[r²SCAN] TiRh2Pt (P4/mmm, tetragonal): C_abs/V of a small sphere in water (400–700 nm) = 6.2 μm²/μm³, C_abs/V of a small sphere in water (700–1350 nm) = 2.5 μm²/μm³